First-principles data

DFT (r2SCAN) run on CrN₄Ti₃ in Pmmm, neutral point defect V(Ti) (site 1 of 2), 32-atom supercell, referenced to the pure elements finished: ΔE_f = 3.56 eV
DFT-PBEsol run on C₄Ti₅V₃ in Cm, neutral point defect Va(C) (site 1 of 4), 36-atom supercell, referenced to the pure elements finished: ΔE_f = 2.63 eV
r²SCAN+D3(BJ) run on Sc5Si2Bi in Fmmm, neutral Bi vacancy, 32-atom cell, from the pure elements finished: ΔE_f = 4.18 eV
DFT-PBEsol run on Pt3NiAl4 in P4/mmm, neutral Ni vacancy, 32-atom cell, from the pure elements finished: ΔE_f = 1.02 eV
BEEF-vdW run on La6YS8 in I4/mmm, neutral Y-on-La antisite, 30-atom cell, from the pure elements (remark: doubtful: it includes the strain energy of another functional's geometry) finished: ΔE_f = 0.37 eV
DFT (r2SCAN) run on HfZr3Bi4 in Pmmn, neutral Hf-on-Zr antisite (next to 6 Bi, 2 Hf and 2 Zr), 32-atom cell, from the pure elements finished: ΔE_f = 0.46 eV
DFT-PBEsol run on stishovite (O₂Si) in P4₂/mnm, neutral point defect V(Si), in the oxygen-rich limit, using a cell of 24 atoms finished: ΔE_f = 5.69 eV
DFT-PBEsol run on Cd₂Hg₂SSe₃ in R3m, neutral point defect V(Se) (next to 1 Cd and 3 Hg), 32-atom supercell, referenced to the pure elements finished: ΔE_f = 2.13 eV
DFT-PBEsol run on AsGa₂In₂P₃ in Pm, neutral point defect As(P) (site 2 of 6), 32-atom supercell, referenced to the pure elements finished: ΔE_f = 0.09 eV
DFT-PBEsol run on Cu₂O₈Sr₅ in I4/mmm, neutral point defect Cuᵢ, 45-atom supercell, referenced to the pure elements finished: ΔE_f = 1.12 eV
DFT-PBEsol run on Al₂MoTi₃ in P3̄m1, neutral point defect Ti(Mo), 54-atom supercell, referenced to the pure elements finished: ΔE_f = 0.76 eV
r²SCAN+SOC run on AgPdY₂ in P4/mmm, neutral point defect V(Pd), 32-atom supercell, referenced to the pure elements finished: ΔE_f = 2.24 eV